When MgCdZnSe3 (Cm, #8) is calculated with r²SCAN, the volume is 25.9 Å³/atom. When VPtO4 (I41md, #109) is calculated with r²SCAN (remark: not the ground state), the volume is 10.3 Å³/atom. When Cr3Si-type Ta3Pt is calculated with GGA-PBEsol, the volume is 16.9 Å³/atom. When ScGa2N3 (Immm) is calculated with LAK, the volume is 10.4 Å³/atom. When TiMoSi3C5 (P3m1, #156) (+1% biaxial strain in the (0001) plane) is calculated with r²SCAN, the volume is 11.6 Å³/atom. When CuHgInTe3 (Cm, #8) is calculated with PET-OMAD-S (machine-learned potential), the volume is 31.3 Å³/atom. When CsYS2 (R-3m, #166) is calculated with r²SCAN, the volume is 29.2 Å³/atom. When RbAgTe (P63/mmc, #194) is calculated with GGA-PBEsol, the volume is 33.3 Å³/atom. When In3GaAs3Bi (R3m, #160) is calculated with SG4, the volume is 28.9 Å³/atom. When In4NSbPAs (Cm, #8) (-0.75% uniaxial strain along [010]) is calculated with optB88-vdW, the volume is 26.5 Å³/atom. When Y4ZnAl3 (P4/mmm, #123) is calculated with PET-OMat-S (machine-learned potential), the volume is 23.3 Å³/atom. We ran GGA-PBEsol on FrKF2 (R-3m, #166) and found that its volume is 23.3 Å³/atom. We ran HSE06 on CdZn4S3Te2 (R3m, #160) (+1.5% biaxial strain in the (11-20) plane) and found that its volume is 25.0 Å³/atom. When Sc3InN4 (Cmmm) is calculated with r2SCAN+rVV10, the volume is 11.7 Å³/atom. We ran r2SCAN+SOC on Ca2SrI6 (P-62m, #189) and found that its volume is 36.8 Å³/atom. When YPd2Al (P63/mmc, #194) (at 9 GPa) is calculated with OFR2, the volume is 17.2 Å³/atom.